DFT results

| Formula | Space group | System | Functional | Remark | Result |
|---|---|---|---|---|---|
| VSr2SbO6 | Cmc21 | - | r2SCAN | - | magnetic moment per atom 0.00 μB/atom |
| GeSi2O6(011) | Pbcn | against: GaAs | band alignment (HSE06, as a correction to r2SCAN+rVV10) | about 0.8 eV less on a face of like energy | hybrid-functional (HSE06) hole barrier ΔE_v from GaAs for the most stable surface 3.52 eV |
| sodium hydride NaH | Pm-3m | - | r2SCAN+rVV10 | - | magnetic moment per atom 0.00 μB/atom |
| cesium titanium iridium antimonide CsTi2Ir8Sb2 | P4/mmm | - | r2SCAN | - | average surface energy γ_avg of the Wulff particle 0.62 J m-2; area fraction of the dominant facet family in the Wulff shape 75 %; flatness of the crystal's equilibrium form 5.84; elongation of the equilibrium crystal shape 1; Wadell sphericity of the Wulff polyhedron 0.58; formation energy of a 5-nanometer particle -0.450 eV per atom |
| TaW2B2 | P4/mbm | - | r2SCAN | - | atomic volume 11.8 Å3/atom |
| Ni3GeBi(0001) | P-6m2 | - | r2SCAN | on the Ni side of (0001), with the saddle 0.02 eV below the gas | r2SCAN H2(g) dissociative chemisorption barrier 0 eV |
| Cr3Ir2Au2 intermetallic | I4/mmm | - | PBEsol | - | atomic volume 14.1 Å3/atom |
| half-Heusler NiMgSb | - | - | HSEsol | - | mass density 6.39 g/cc; energy relative to the most stable decomposition products -37 meV atom⁻¹ |
| CaAl3 intermetallic | R-3m | (11-20) slab | r2SCAN | - | surface energy σ 0.93 J m-2 |
| Ti2CBi | Pmmn | spin-unpolarized | r2SCAN+rVV10 | - | ΔE_f -0.69 eV per atom |
| niobium molybdenum oxide Nb2MoO3 | P4/mmm | - | PBEsol | - | magnetic moment per atom 0.00 μB/atom |
| cesium scandium oxide CsScO2 | P63/mmc | (0001) slab | HSE06, as a correction to r2SCAN | - | HSE06 ionization potential of the most stable surface 2.22 eV; HSE06 electron affinity -1.58 eV |
| K2La(NO3)5·2H2O | Fdd2 | - | HSE06 | - | calculated smallest direct gap 5.62 eV; calculated E_g (with SOC) 5.62 eV |
| gallium chromium oxide GaCrO3 | C2/m | - | r2SCAN | - | ΔE_f -2.25 eV per atom |
| PtBr2F2 | Cmmm | - | rev-vdW-DF2 | - | magnetic moment per atom 0.00 μB/atom |
| Cu4PSe4I | I-4 | - | r2SCAN | - | bulk modulus B 65 GPa |
| cadmium beryllium selenide CdBe3Se4 | Pna21 | As replacing Se (AsSe) | r2SCAN+rVV10, against HSE06's band edges | - | acceptor ionization energy ΔE_A from the valence band edge 1.00 eV; deepest defect transition level, from the nearer of the VBM and CBM 1.00 eV; acceptor-related emission peak energy 2.36 eV; classical carrier capture barrier ΔE_b 4.07 eV |
| Ba8Sr7Hg(O2)16 | P1 | - | DD-r2SCANH with spin-orbit coupling | - | calculated band gap E_g 4.87 eV |
| ErPt2Al3 intermetallic | P6/mmm | (10-10) slab, alternate slab termination | r2SCAN | - | surface energy σ 1.67 J m-2 |
| potassium indium arsenide K3InAs2 | Ibam | (411) slab | r2SCAN+rVV10 | perhaps lowered by a distortion | surface energy σ 0.37 J m-2 |
| thallium zinc selenide Tl2Zn3Se4 | Ibam | - | r2SCAN | with spin-orbit coupling | energy relative to the most stable decomposition products 60 meV atom⁻¹ |
| Sb4Te | P-3m1 | - | r2SCAN+D4 | - | ΔE_f -0.01 eV per atom |
| Cu2SrSiS4 | I-42m | - | r2SCAN | - | bulk modulus B 65 GPa |
| Zn8Pd24RhY6Ba6 | R3m | - | r2SCAN | - | magnetic moment per atom 0.00 μB/atom |